NbInO₃ (P4mm, No. 99); M05-2X; calculated band gap Eg: 4.5 eV
Hf2InN (R3m); LDA (VWN) (remark: doubtful: it includes the strain energy of another functional's geometry); E − E(P63/mmc): 17.55 meV atom⁻¹
InPtZr (P6₃/mmc, No. 194); PET-OMAD-S (machine-learned potential); lowest zone-centre optic mode frequency (negative when imaginary): 44.76 1/cm
AlPt₂ (Cmc2₁, No. 36); MACE-MPA-0 (machine-learned potential); average volume per atom: 15 Å3/atom
Ba2AuP (Fm-3m); MACE-MPA-0 (machine-learned potential); average volume per atom: 31 Å3/atom
HfV4W (F-43m); PBEsol (remark: doubtful); λep: 1.350
MoVN₂ (Pnnm, No. 58); r2SCAN; calculated band gap Eg: 0.0 eV
SnCu₅Sb (P4/mmm, No. 123); PET-OMat-S (machine-learned potential); lowest zone-centre optic mode frequency (negative when imaginary): 73.82 1/cm
Zn7Se2S4Te (Cm); HSE06; E_form: -0.9 eV/atom
Sn₂BeMgP₄ (I4̄, No. 82); PET-OMAD-S (machine-learned potential); bulk modulus B: 66 GPa
SnCuYSe₂S (Cc, No. 9); PBEsol (remark: doubtful); average electronic part of the relative permittivity: 11.84; mean long-wavelength refractive index: 3.440
Co₈RhNi (P4/m, No. 83); PBEsol+SOC; magnetic moment per atom: 1.5 Bohr magnetons per atom